SnAu₂K₂S₄ (P1̄, triclinic) was studied in r2SCAN+rVV10 shifted to the HSE06 gap, where its refractive index at long wavelengths equals 2.26, its electronic permittivity equals 5.09, its refractive index at 589 nm equals 2.38, its birefringence at long wavelengths equals 0.146, its birefringence at 589 nm equals 0.153 and its Abbe number equals 13. Within r2SCAN+U, SrMn₃P₃O₁₂ (Imma, orthorhombic) is found to have an electron density of states mass of 1.9 m_e, an effective density of conduction states at 300 K of 6.5e+19 per cm³, a distance to the next conduction band of its spin of 0.74 eV, a hole mass of 8.4 m_e, a hole density of states mass of 11 m_e and an effective density of valence states at 300 K of 8.8e+20 per cm³. Within r2SCAN+rVV10, Sn₃S (Pmm2, orthorhombic) is found to have a permittivity at 633 nm (ε1) of -5.6 and a permittivity at 633 nm (ε2) of 20. Within r2SCAN+rVV10, GaAcS₃ (C2/m, monoclinic) is found to have a hole mass (along b) of 0.70 m_e, a hole mass (at 3° from the normal to the ab plane) of 1.1 m_e and a hole mass (at 3° from a) of 1.6 m_e. Cu₃YCa (Cmcm, orthorhombic) was studied in r2SCAN meta-GGA, where its resistivity times mean free path along worst axis equals 16.9 ×10⁻¹⁶ Ω m². Within r2SCAN meta-GGA, GaAg₃Sr₄ (Pmm2, orthorhombic) is found to have an interband ε2 (0.5 eV) of 82, an interband ε2 (0.75 eV) of 44, an interband ε2 (1 eV) of 26, an interband ε2 (1.25 eV) of 19, an interband ε2 (1.5 eV) of 14 and an interband ε2 (2 eV) of 9.0. Within r2SCAN meta-GGA, GaPt₆La₂B (I4mm, tetragonal) is found to have an electrons per atom (filled shells, La 5d) of 2.0, a band centre from the Fermi level (filled shells, La 5d) of -3.56 eV, an electrons per atom (filled shells, La 4f) of 0.2, a band centre from the Fermi level (filled shells, La 4f) of -2.56 eV, an electrons per atom (filled shells, Pt 5d) of 8.9 and a band centre from the Fermi level (filled shells, Pt 5d) of -3.56 eV. Within r2SCAN+U, Np₂NiK₃O₉ (P3m1, trigonal) is found to have an energy above hull of 78 meV/atom and a density of 6.25 g/cm³. Rh₂MgY (P4/mmm, tetragonal) was studied in r2SCAN meta-GGA, where its interband ε2 (3 eV) equals 8.2 and its interband ε2 (5 eV) equals 8.3. ZnPt₃Sr₃ (Cmcm, orthorhombic) was studied in r2SCAN meta-GGA, where its width of hyperbolic range equals 0.00 eV and its mean interband ε2 from 800 to 2500 nm equals 28. Within r2SCAN meta-GGA, AuCu₂Sc (Pmmn, orthorhombic) is found to have a states at the Fermi level of 0.43 per eV per atom. C16H24MnN6O10S4 (P-1) was studied in r2SCAN+rVV10, where its calculated least direct gap equals 1.91 eV.